Simulation summary

compound	space group	method	colour CIELAB (L*)	colour CIELAB (a*)	colour CIELAB (b*)	colour CIELAB (C*)
Fe1 Nb1 Rh2	P4/mmm	r²SCAN	84	-1	1	2
Li2ZnSi	P63/mmc	r²SCAN	70	-3	-8	9
Ag2 La3 Rh2 Si4	Immm	r²SCAN	72	-1	1	2
B2 YAu	Pm-3m	r²SCAN	69	5	11	13
Al2 Er1 Ge2	P-3m1	r²SCAN	73	0.00	-2	2
Au1 Cu6 Pt1	P4/mmm	r²SCAN	84	2	6	6
Zr2RuZn	P4/mmm	r²SCAN	79	-1	6	6
Y2Pt5Cu2Ga	P4/mbm	r²SCAN	81	-1	4	4
Ag1 Ge1 Y2	Amm2	r²SCAN	74	-1	8	8
YPd2Ga3	P6/mmm	r²SCAN	77	0.00	12	12
Ga2 Ni1 Pt1	C2/m	r²SCAN	76	1	5	5
Al1 Cu1 Pt3	Cmcm	r²SCAN	81	1	5	6